* α-quartz silica, Sn_Si-Ge_Si associate, charge -1, spin 1/2, about C1 symmetry, nucleus: Sn with 4 O at 1.97 to 2.08 Å, part of the defect and with the most spin: HSE06 (remark: a lower, rearranged state exists; the isotropic part lacks core polarization) isotropic ¹¹⁹Sn hyperfine coupling constant A_iso -13112 MHz, axial component b of the tin-119 hyperfine tensor (A∥ = A_iso + 2b) -173 MHz
* monoclinic hafnium oxide, Cu_i-Y_Hf associate, minimum-energy configuration at every charge state: HSE06 (remark: not checked against measurements) ΔV_rel (q = +1, EF = EV) 13.0 Å^3, relaxation volume at charge +1, Fermi level at the bottom of the conduction band 13.1 Å^3